Simulation summary

When Mg on Hf's site next to interstitial Li in monoclinic HfO2 (space group P21/c) (charge 0, spin 1/2, about C1 symmetry, nucleus: Hf with 7 O at 2.08 to 2.25 Å, 2.25 Å from the atom with the most spin) is calculated with r2SCAN on HSE06 geometries (remark: this charge is never the stable one; the isotropic part lacks core polarization), the isotropic component of the ¹⁷⁷Hf hyperfine tensor is -13.8 MHz and the axial part (A∥ − A_iso)/2 of the ¹⁷⁷Hf hyperfine tensor is -0.64 MHz.